Simulation summary

At the DFT-HSE06 level, Ba1 Fe1 Mn1 P2 (I-4m2) shows a calculated direct band gap of 0.60 eV.
According to GW (G0W0@r²SCAN), defect chalcopyrite mercury gallium selenide has a calculated direct band gap of 2.13 eV, a quasiparticle renormalization factor Z at the VBM of 0.77, a Z factor at the conduction band edge of 0.79, a bandgap calculated with spin–orbit coupling (SOC) of 2.00 eV and a calculated min. direct gap (incl. SOC) of 2.00 eV. Experiment gives it a smallest direct gap of 1.95 eV (thiogallate, 300 K, optical) and a band gap of 1.95 eV (single crystal, photoelectric measurements).
According to DFT-HSE06, Ac1 O6 Sr2 U1 (P2_1/c) has a calculated direct band gap of 3.96 eV.
According to DFT-r2SCAN, GeO2 (Fddd) has a calculated direct band gap of 4.13 eV. Experiment gives GeO2 (rutile, P42/mnm) a band gap of 4.68 eV.
According to DFT-r2SCAN, Cd2 O6 Pb1 U1 (R-3) has a calculated direct band gap of 1.73 eV and a bandgap calculated with spin–orbit coupling (SOC) of 1.53 eV.
At the DFT-HSE06 level, SrPa2PuO8 (I-4m2) shows a calculated direct band gap of 2.89 eV.
At the DFT-HSE06 level, Cs1 H6 Ir1 Zn1 (P312) shows a calculated direct band gap of 3.91 eV, a bandgap calculated with spin–orbit coupling (SOC) of 3.62 eV and a calculated min. direct gap (incl. SOC) of 3.72 eV.
According to DFT-r2SCAN, H1 O1 Tm1 (F-43m) (remark: 4f levels left out) has a calculated direct band gap of 4.83 eV.
At the DFT-HSE06 level, Ca2La2MgTi3O12 (P21/c) shows a calculated direct band gap of 3.51 eV and a bandgap calculated with spin–orbit coupling (SOC) of 3.50 eV.
According to DFT-HSE06, N2 Sc1 V1 (R-3m) has a calculated direct band gap of 1.44 eV.
At the r²SCAN+rVV10 level, Cd1 Cs3 I4 N1 O3 (Pnma) shows a calculated direct band gap of 3.63 eV and a bandgap calculated with spin–orbit coupling (SOC) of 3.35 eV.
At the DFT-HSE06 level, Pb1 Ra3 S4 (Pmmm) shows a calculated direct band gap of 2.73 eV, a bandgap calculated with spin–orbit coupling (SOC) of 2.21 eV and a calculated min. direct gap (incl. SOC) of 2.25 eV.